tetragonal VCo3 (I4/mmm, tetragonal), lattice fixed to that of VPd3 by DFT-r2SCAN (remark: doubtful) -> mean distance to the nearest neighbour 2.726 Å, mean distance from the Co site to its 12 nearest neighbours 2.735 Å
orthorhombic Hg4CdSe4Te (Imm2, orthorhombic), lattice fixed to that of Hg4ZnSe4Te by DFT-r2SCAN -> mean distance to the nearest neighbour 2.657 Å, mean distance from the Cd site to its 4 nearest neighbours 2.702 Å
tetragonal CoPd4 (I4/mmm, tetragonal), ↑↑↓ by DFT-PBEsol -> mean distance to the nearest neighbour 2.625 Å
Co3N (P6322), -1.5% biaxial strain in the (11-20) plane, other dimensions held by DFT-PBEsol -> mean distance to the nearest neighbour 1.829 Å, shortest distance from Co to its first shell of neighbours 1.829 Å, longest distance from Co to its first shell of neighbours 1.837 Å
CaY2ZrO6 (R3), +2.25% shear strain between [0001] and [11-20] by DFT-HSE06 -> mean distance to the nearest neighbour 2.150 Å, shortest distance from Ca to its first shell of neighbours 2.278 Å, longest distance from Ca to its first shell of neighbours 2.509 Å
trigonal Mn3NbZn8 (P3m1, trigonal), lattice fixed to that of Ti3NbZn8 by DFT-r2SCAN -> mean distance to the nearest neighbour 2.595 Å, mean distance from the Mn site to its 16 nearest neighbours 2.971 Å
trigonal TaSn2PtS8 (P3m1, trigonal), lattice fixed to that of TaSn2PtSe8 by r²SCAN+rVV10 -> mean distance to the nearest neighbour 2.541 Å, mean distance from the S site to its 3 nearest neighbours 2.541 Å
SrPbCu4O6 (C2/m), -4.5% uniaxial strain along [100], other dimensions held by DFT-r2SCAN -> mean distance to the nearest neighbour 1.997 Å, shortest distance from Sr to its first shell of neighbours 2.585 Å, longest distance from Sr to its first shell of neighbours 2.611 Å
monoclinic BiSeI (P2_1/m, monoclinic), +1% equibiaxial strain in (100), other strain components zero by r²SCAN+D3(BJ) -> mean distance to the nearest neighbour 2.949 Å, shortest distance from I to its first shell of neighbours 3.249 Å, longest distance from I to its first shell of neighbours 3.352 Å
Ir7Ge2Si2 (P3m1), on the lattice of Ni7Ge2Si2 by DFT-r2SCAN -> mean distance to the nearest neighbour 2.313 Å, mean distance from the Ir site to its first shell of neighbours 2.521 Å
rhombohedral ZrNbO4 (R-3m, rhombohedral), uniaxial [0001] strain of +2%, laterally clamped by DFT-r2SCAN -> mean distance to the nearest neighbour 2.182 Å, shortest distance from O to its first shell of neighbours 2.175 Å, longest distance from O to its first shell of neighbours 2.535 Å
Sc2Se3 (Immm), on the lattice of Ag2Se3 by DFT-r2SCAN -> mean distance to the nearest neighbour 2.611 Å, mean distance from the Sc site to its 6 nearest neighbours 2.743 Å
LiLa2FeO6 (R-3), +1.5% uniaxial strain along [0001], other dimensions held by DFT-HSE06 (remark: not the ground state) -> mean distance to the nearest neighbour 1.978 Å, shortest distance from O to its first shell of neighbours 1.836 Å, longest distance from O to its first shell of neighbours 2.050 Å
trigonal Al8P3Sb5 (P3m1, trigonal), lattice fixed to that of Ga8P3Sb5 by DFT-r2SCAN -> mean distance to the nearest neighbour 2.498 Å, mean distance from the Al site to its 4 nearest neighbours 2.553 Å
hexagonal V2InN (P6_3/mmc, hexagonal), lattice fixed to that of Ti2InN by DFT-PBEsol -> mean distance to the nearest neighbour 2.278 Å, mean distance from the V site to its 3 nearest neighbours 2.025 Å
monoclinic C3H3BrN2O3 (P2_1/m, monoclinic), +1% equibiaxial strain in (001), other strain components zero by HSE06+D3 -> mean distance to the nearest neighbour 1.270 Å, shortest distance from N to its first shell of neighbours 1.221 Å, longest distance from N to its first shell of neighbours 1.378 Å
orthorhombic C2H6Cl5SeTa (Cmc2_1, orthorhombic), +2% equibiaxial strain in (001), other strain components zero by HSE06+D3 -> mean distance to the nearest neighbour 1.633 Å, shortest distance from Cl to its first shell of neighbours 2.289 Å, longest distance from Cl to its first shell of neighbours 2.330 Å
hexagonal NbVRh6 (P-6m2, hexagonal), lattice fixed to that of NbVNi6 by DFT-PBEsol -> mean distance to the nearest neighbour 2.489 Å, mean distance from the Rh site to its 12 nearest neighbours 2.522 Å
TiNi4Al5 (P4/mmm), +2% biaxial strain in the (001) plane, other dimensions held by DFT-r2SCAN -> mean distance to the nearest neighbour 2.542 Å, shortest distance from Al to its first shell of neighbours 2.504 Å, longest distance from Al to its first shell of neighbours 2.512 Å
tetragonal CrRuIr2 (P4/mmm, tetragonal), lattice fixed to that of NbRuIr2 by DFT-r2SCAN (remark: doubtful) -> mean distance to the nearest neighbour 2.747 Å, mean distance from the Cr site to its 12 nearest neighbours 2.753 Å
hexagonal TaMo2 (P6_3/mmc, hexagonal), lattice fixed to that of TaCr2 by DFT-r2SCAN -> mean distance to the nearest neighbour 2.528 Å, mean distance from the Mo site to its 6 nearest neighbours 2.449 Å
TiNi4Al3 (I4/mmm), on the lattice of TiNi4In3 by DFT-r2SCAN -> mean distance to the nearest neighbour 2.662 Å, mean distance from the Al site to its first shell of neighbours 2.807 Å
TiMo2S8 (C2/m), on the lattice of ZrMo2S8 by r²SCAN+rVV10 -> mean distance to the nearest neighbour 2.242 Å, mean distance from the Ti site to its 6 nearest neighbours 2.435 Å
trigonal Nd2O3 (P-3m1, trigonal) by DFT-PBEsol (remark: doubtful: the cell may not be fully relaxed) -> mean distance to the nearest neighbour 2.339 Å, lattice constant a 3.771 Å, mean distance from the Nd site to its 7 nearest neighbours 2.429 Å [observed: a = 3.84, c = 6.01 Å (La2O3 type (D5_2), high-temperature form)]
hexagonal Ta2SiC (P6_3/mmc, hexagonal), lattice fixed to that of Zr2SiC by DFT-r2SCAN -> mean distance to the nearest neighbour 2.427 Å, mean distance from the Ta site to its 3 nearest neighbours 2.267 Å
V2CoGa (Immm), +2.25% shear strain between [001] and [010] by DFT-r2SCAN -> mean distance to the nearest neighbour 2.473 Å, shortest distance from Ga to its first shell of neighbours 2.473 Å, longest distance from Ga to its first shell of neighbours 3.004 Å
MgHf2C (R3m), on the lattice of MgTi2C by DFT-r2SCAN -> mean distance to the nearest neighbour 2.399 Å, mean distance from the Hf site to its 3 nearest neighbours 2.183 Å
monoclinic Al3BAs4 (Cm, monoclinic), lattice fixed to that of Ga3BAs4 by DFT-r2SCAN -> mean distance to the nearest neighbour 2.269 Å, mean distance from the Al site to its 4 nearest neighbours 2.431 Å
orthorhombic TaGe2 (Pnma, orthorhombic), uniaxial [100] strain of +1.5%, laterally clamped by DFT-r2SCAN -> mean distance to the nearest neighbour 2.644 Å, shortest distance from Ta to its first shell of neighbours 2.662 Å, longest distance from Ta to its first shell of neighbours 2.915 Å
trigonal Li3AgSc4Se8 (P-3m1, trigonal), lattice fixed to that of Li3AgLu4Se8 by DFT-PBEsol -> mean distance to the nearest neighbour 2.760 Å, mean distance from the Sc site to its 6 nearest neighbours 2.732 Å
orthorhombic CrSi2 (Fddd, orthorhombic), +2.25% shear deformation between [010] and [100] by DFT-HSE06 -> mean distance to the nearest neighbour 2.440 Å, shortest distance from Cr to its first shell of neighbours 2.440 Å, longest distance from Cr to its first shell of neighbours 2.532 Å
chalcopyrite CuBSe2 (I-42d, tetragonal), +1% equibiaxial strain in (100), other strain components zero by DFT-HSE06 -> mean distance to the nearest neighbour 2.173 Å, shortest distance from B to its first shell of neighbours 2.089 Å, longest distance from B to its first shell of neighbours 2.092 Å